DFT results

We ran PBEsol on r2SCAN+rVV10 geometries on a shorted PbZr0.5Ti0.5O3-based FeCAP (P4mm phase, (001) orientation) with Ag(001) electrodes (16 cation planes thick, ending in (Zr,Ti)O2 below and PbO above, ordered alloy, fcc Ag strained to fit the film, single domain) (remark: not checked against measurements; sensitive to the k-mesh; an interface reacted; a band edge may be pinned at the Fermi level) and found that its difference between the polarities in the two interfaces' mean electron barrier (polarized up minus down) is 0.63 eV.
When Mg on B's site next to a vacancy of B in h-BN (P63/mmc) (at the measured lattice, charge -2, atom: B with 4 N at 1.54 to 1.63 Å, 1.6 Å from the defect) is calculated with PBEsol ΔSCF on r2SCAN geometries (remark: such values missed their lab check, which had only other elements), the core-level B 1s binding-energy shift (relative to the perfect crystal) is -1.48 eV.
We ran DFT-PBEsol on a cluster of 4 In atoms on the bare RuO2(110) surface (lowest-energy geometry found, no chemical reaction with the support) (remark: the same calculation in r2SCAN+rVV10 missed its lab check; the slab's magnetism may be an artefact) and found that its binding energy per atom against isolated adatoms (positive if bound) is -0.01 eV, its energy to detach one atom as an isolated adatom is 0.00 eV, its binding energy per atom against free atoms (positive if bound) is 3.07 eV and its energy to split into adsorbed clusters of 2 and 2 atoms is -0.13 eV.
When acetylacetonate transfer from adsorbed Al(N(CH3)2)(acac) to the Al/Ru-terminated RuAl(110) surface leaving adsorbed Al(N(CH3)2) (acac: acetylacetonate) is calculated with r2SCAN+rVV10//rev-vdW-DF2 (remark: this method puts whole depositions too far uphill; the slab's lower magnetic state isn't used), the reaction energy (each species adsorbed separately) is 0.67 eV.
When BH2* on Pt(111) is calculated with rev-vdW-DF2 (remark: some starts fell apart, so it may be short-lived), the shortest bond from adsorbate B to surface Pt is 2.02 Å, the shortest bond from adsorbate H to surface Pt is 1.80 Å and the B-H bond length within the adsorbate is 1.34 Å.
We ran DFT-r2SCAN on oxygen-vacancy–hydrogen complex near the interface of an amorphous HfO2 film on amorphous InGaZn4O7 (in the amorphous InGaZn4O7, 0.6 Å away from interface 1) (remark: one site in one model; the defect moves or rebonds away from this site; a lower state of another sort isn't counted; a lower structure may be missing; the passivant doesn't stay bonded at the defect; a nearby site is lower; includes a wider rearrangement of the stack; its depth differs with its charge; not checked against measurements) and found that its passivation reaction energy (negative if exothermic) exchanging atoms with H2 molecules (Fermi level at mid-gap of amorphous InGaZn4O7) is -2.10 eV.
We ran RPBE at r2SCAN's lattice on a C(O)-C(O) pair in o-hafnium(IV) oxide (No. 29) (charge +2, at a 4-fold site of O, C1 symmetry, local vibrational mode: the only one, mainly a stretch of C-C) (remark: its lab check passed, but had no case like this) and found that its harmonic wavenumber is 1804 cm-1.
We ran rev-vdW-DF2 on MoF6* + H* -> MoF5* + HF* on Mo/Si-terminated tetragonal MoSi2 (110) (remark: this method puts whole depositions too far uphill) and found that its reaction energy (each species adsorbed separately) is -0.88 eV.